First-principles data

## TlPd2TiO5 (Pmmm)
r2SCAN results
E_form: -1.50 eV/atom

## Ti2MoCr (Pmma)
r2SCAN results
E_form: -0.02 eV/atom

## FeCuC (P-3m1)
r2SCAN results
E_form: 0.12 eV/atom

## YPd3Bi3 (P3m1)
r2SCAN+rVV10 results
E_form: -0.56 eV/atom

## CTeO5 (C2/c)
r2SCAN+rVV10 results
E_form: -0.98 eV/atom

## K5Hf3Ti4Te14 (P-3m1)
r2SCAN results
E_form: -1.03 eV/atom

## LaNiPdCu (Pmma)
r2SCAN+rVV10 results
E_form: -0.44 eV/atom

## AlSbO3 (P4/nmm)
r2SCAN+rVV10 results
E_form: -2.27 eV/atom

## tetragonal barium molybdate
r2SCAN results
E_form: -2.76 eV/atom
observed: formation enthalpy = -370 kcal/mol (298 K)

## Th5Co2Pd13 (C2/m)
r2SCAN results
E_form: -0.77 eV/atom

## Cd4MnFe4Al6S20 (R-3m)
r2SCAN results
E_form: -0.91 eV/atom

## AuZn2Bi (Cm)
r2SCAN+rVV10 results
E_form: -0.13 eV/atom

## ScMo2(BO3)3 (P-3c1)
r2SCAN+U results
E_form: -2.71 eV/atom

## AlHf3N5 (P63/mmc)
r2SCAN results
E_form: -1.60 eV/atom

## Li4NbO5 (P-1)
r2SCAN results
E_form: -2.32 eV/atom

## Ge3WN6 (P3m1)
r2SCAN results
E_form: -0.15 eV/atom

## tin monotelluride (R-3m)
r2SCAN+rVV10 results
E_form: -0.26 eV/atom
observed: SnTe (Fm-3m): formation enthalpy = -61.3 kJ/mol (298 K)

## BaMg3O4 (Pmmn)
r2SCAN results
E_form: -2.86 eV/atom

## aluminium oxide (C2/c)
r2SCAN results
E_form: -3.04 eV/atom
observed: Al2O3 (rhombohedral, R-3c): formation enthalpy = -3.4735 eV/atom (298 K)

## CuInSnSiN4 (P21/c)
r2SCAN+rVV10 results
E_form: -0.39 eV/atom

## Sc2HPO (P3m1)
r2SCAN+D4 results
E_form: -2.08 eV/atom

## ZnPdGa2Te5 (P3m1)
r2SCAN+rVV10 results
E_form: -0.34 eV/atom

## Zr2Re3Zn (R-3m)
r2SCAN results
E_form: -0.38 eV/atom

## NiGa2ZrN4 (R-3m)
r2SCAN results
E_form: -0.57 eV/atom